| Formula | Functional | Density of states within about 0.2 eV of the Fermi energy [states/eV per atom] | Average Fermi velocity [10⁵ m/s] |
|---|---|---|---|
| B1 mercuric sulfide | DFT-r2SCAN | 0.449 | 5.096 |